With r2SCAN + a Boltzmann size-effect model, we obtain for Zr3Al [Pm-3m] ((111) top surface, current in that plane and perpendicular to [10-1], single crystal with fully diffuse surfaces) (remark: not checked against measurements; its bulk resistivity comes from a calculation that missed its lab check) a resistivity at 295 K for a film thickness of 5 nm of 47.8 uOhm cm, a resistivity at 295 K for a film thickness of 10 nm of 41.8 uOhm cm and a resistivity at 295 K for a film thickness of 20 nm of 38.7 uOhm cm.
Calculations on RhTe [P63/mmc] ((10-10) top surface, current in that plane and perpendicular to [-12-10], single crystal with fully diffuse surfaces) with r2SCAN + a Boltzmann size-effect model (remark: not checked against measurements; its bulk resistivity comes from a calculation that missed its lab check) yield a resistivity at 295 K for a film thickness of 5 nm of 28.3 uOhm cm, a resistivity at 295 K for a film thickness of 10 nm of 24.2 uOhm cm and a resistivity at 295 K for a film thickness of 20 nm of 22.0 uOhm cm.